Task: estimate the r2SCAN+SOC result for a neutral Nb$_\text{Au}$ center in Nb-V-Au compound Nb$_2$VAu$_2$ in I4/mmm (25-atom supercell).
Answer: density of states within about 0.4 eV of the Fermi energy 0.775 states/eV per atom

Q: What does vdW-DF2 give for SrCa3Au4 in P4/mmm?
A: The density of states within about 0.4 eV of the Fermi energy is 0.634 states/eV per atom.

Task: estimate the r2SCAN result for a neutral Pd$_\text{Sc}$ center in La-Sc-Pd compound LaScPd$_2$ in P4/mmm (32-atom supercell).
Answer: density of states within about 0.4 eV of the Fermi energy 0.734 states/eV per atom

Task: estimate the rVV10 result for a neutral Se vacancy (site 2 of 5) in Ta2Sn3Se10 in P-1 (30-atom cell) (remark: doubtful: the average over energy may be far from the value at the Fermi level itself, and can even change the other way).
Answer: density of states within about 0.4 eV of the Fermi energy 0.325 states/eV per atom